First-principles data

Q: What does r2SCAN give for an interstitial fluorine atom in monteponite (CdO)?
A: The volume that one added F atom takes up is 14.6 Å³ and the change of the cell's net moment with one F atom added is 0.00 μB.

Q: What does r2SCAN give for an interstitial fluorine atom in NbSiO$_4$ (space group No. 141)?
A: The volume that one added F atom takes up is -2.7 Å³ and the change of the cell's net moment with one F atom added is 0.01 μB.

Q: What does r2SCAN give for an interstitial fluorine atom in α-Pt$_2$Si?
A: The volume that one added F atom takes up is 5.0 Å³ and the change of the cell's net moment with one F atom added is 0.00 μB.

Q: What does r2SCAN give for interstitial F in HgCd5O6 (space group C2/m)?
A: The volume that one added F atom takes up is 24.7 Å³ and the change of the cell's net moment with one F atom added is 1 μB.

Q: What does r2SCAN give for an interstitial fluorine atom in La$_2$AgIn$_8$ (space group No. 123)?
A: The volume that one added F atom takes up is 22.9 Å³ and the change of the cell's net moment with one F atom added is 0.00 μB.